r2SCAN predicts that the (010) facet of InHgCuTe$_3$ [Cm, monoclinic] (4.4 Å film) has a valence band maximum below the vacuum level of 4.9 eV.
HISS gives the (110) surface of Cs2InCrI6 [Fm-3m] (16.6 Å film) (remark: not the ground state) a valence band maximum below the vacuum level of 6.3 eV.
rVV10 gives an atomically thin sheet of Y$_2$CI$_2$ [R-3m, rhombohedral] (2 layers) a valence band maximum below the vacuum level of 5.2 eV.
PBEsol predicts that a (100) slab of InNa$_4$Br$_5$ (about 14 Å thick ({310} on the underlying cubic axes), with Li for the outermost Na) has a valence band maximum below the vacuum level of 4.5 eV.
LDA gives the (001) facet of SnK$_2$Br$_4$ [C2/m, monoclinic] (15.7 Å film) a valence band maximum below the vacuum level of 5.6 eV.
r2SCAN predicts that the (100) surface of CaPtH4 [Immm] (11.6 Å film) has a valence band maximum below the vacuum level of 5.4 eV.
r²SCAN+D3(BJ)-ATM gives an atomically thin sheet of astatine (At) [Cmce, orthorhombic] (4 layers) a valence band maximum below the vacuum level of 5.8 eV.
N12-SX predicts that the (11-20) facet of layered RhLiO$_2$ (9.1 Å film) has a valence band maximum below the vacuum level of 4.8 eV.
HSE06 gives the (001) facet of ZrZn$_2$F$_8$ [C2/m, monoclinic] (8.5 Å film) a valence band maximum below the vacuum level of 9.9 eV.
N12-SX gives the (11-20) facet of beta-strontium cyanamide (3.9 Å film) a valence band maximum below the vacuum level of 5.5 eV.
rev-vdW-DF2 predicts that a sheet of LiO2Cl [P42/ncm] (3 layers) has a valence band maximum below the vacuum level of 5.0 eV.
optB86b-vdW gives the (11-20) facet of Al$_2$In$_3$Sb$_5$ [R3m, rhombohedral] (9.0 Å film) a valence band maximum below the vacuum level of 4.8 eV.
HSE12 gives the (001) surface of TlZnCl3 [C2/m] (9.7 Å film) a valence band maximum below the vacuum level of 8.1 eV.
HISS gives the (11-20) surface of InB2P2As [P3m1] (7.0 Å film) (remark: doubtful: this k-mesh is coarse for a metal) a valence band maximum below the vacuum level of 5.6 eV.
HSEsol gives the (100) facet of sodium iodate (NaIO$_3$) [Pnma, orthorhombic] (9.6 Å film) a valence band maximum below the vacuum level of 7.9 eV.
PBEsol+SOC gives dicesium uranium hexabromide(111) surface [Fm3̄m, cubic] (thickness t = 19.1 Å) a valence band maximum below the vacuum level of 4.2 eV.